First-principles data

Zr2Ni (I4/mcm), at 4.5 GPa
functional: PW91
density of electronic states g(E) within roughly 0.2 eV on either side of the Fermi level: 1.042 states/eV per atom